Calculated properties

formula, symmetry, case, method, remark, formation energy [eV atom⁻¹], expt.
HfZrGe2Se8, I-4, -, DFT (r2SCAN), -, -0.72, -
tetragonal TaVSi4, #129, 2/2 SL, DFT (r2SCAN), -, -0.36, -
monoclinic Sc2MnFeCoAl, #11, 1/1 SL, PET-OMat-S (machine-learned potential), -, -0.33, -
tetragonal Zr4IrCu, #123, -, DFT (LDA), doubtful: it includes the strain energy of another functional's geometry, -0.33, -
hexagonal CrMoP2, #187, 4/4 SL, MACE-MPA-0 (machine-learned potential), -, -0.56, -
tetragonal ordered ZnTe0.5Se0.5, #122, -, DFT (PBEsol), -, -0.52, -
monoclinic Mg3Cd3S2Te4, #8, -, revTPSS, doubtful: it includes the strain energy of another functional's geometry, -0.76, -
hexagonal ordered Ta0.5Nb0.5Ir3, #187, 1/1 SL, DFT (LDA), doubtful: it includes the strain energy of another functional's geometry, -0.63, -
Os2MnCoSn8, P4212, 2 + 2 superlattice, DFT (PBEsol), -, -0.04, -
hexagonal Y2CuAgO4, #187, 1/1 SL, DFT (LDA), doubtful: it includes the strain energy of another functional's geometry, -2.57, -
orthorhombic ordered ZrIn0.5Ga0.5, #65, -, hybrid DFT (HSE06), doubtful: it includes the strain energy of another functional's geometry, -0.46, -
rhombohedral TaWS4, #160, 1/1 SL, HSE06+D3(BJ), -, -1.13, -
monoclinic ordered Sn0.5Ge0.5Se0.25S0.25Te0.5, #6, 1/1 SL, revTPSS, -, -0.28, -
tetragonal Fe2PtPdSiGe, #99, 1/1 SL, DFT (PBEsol), -, -0.38, -
HgZnS2, Cm, -, DFT (r2SCAN), -, -0.57, -
tetragonal MgLa2CoCd, #123, -, hybrid DFT (HSE06), doubtful: it includes the strain energy of another functional's geometry, -0.08, -
monoclinic ordered AgIn0.5Ga0.5O2, #10, 1/1 SL, SevenNet-l3i5 (machine-learned potential), -, -1.12, -
tetragonal Ta5Cu, #123, -, DFT (PBEsol), -, 0.06, -
HfZrSe2Te2, P-3m1, 2 + 2 superlattice, LAK, doubtful: it includes the strain energy of another functional's geometry, -1.17, -
rhombohedral ordered Cd0.75Mg0.25Se0.5S0.5, #160, 4/4 SL, PET-MAD-S 1.6 (machine-learned potential), -, -0.98, -
B8 AlAs, -, -, LAK, -, -0.16, AlAs (F-43m): formation enthalpy -116.32 kJ/mol (298.15 K)
NaCl-type InAs, -, -, SOGGA, -, -0.06, "InAs (zincblende, F-43m): formation enthalpy -57.7 kJ/mol (300 K)"
tetragonal MnFeNi4Si2, #123, -, DFT (r2SCAN), doubtful, -0.37, -
monoclinic Cu3Ag3Al2, #11, 2/2 SL, DFT (r2SCAN), -, -0.05, -